Simulation summary

According to ωB97X-D3(BJ), the gas-phase addition TS for WO$_{2}$Cl$_{2}$ + Si$_{2}$H$_{6}$ → WO(SiH$_{3}$O)(SiH$_{3}$)Cl$_{2}$ (singlet path) has a scissile Si–Si bond length of 2.59 Å, a MBO(Si–Si) for the bond being broken of 0.58, a forming W–Si bond length of 2.75 Å, a Mayer bond order of the forming W-Si bond of 0.47, a forming Si–O bond length of 2.05 Å and a Mayer bond order of the forming Si-O bond of 0.45. According to B3LYP-D4/C-PCM, the third transition state in the aqueous cleavage of the Si-Si bond of Si(SiH3)2(OH)-SiH3 (a cluster model of silicon) by two HF (3 further explicit waters, etchant at 1 mol/L, its parts already together, associative path; at this point: 2 H transfers) has a Si(central)–Si(leaving) bond length of 4.207 Å and an imaginary frequency magnitude of 512 cm-1.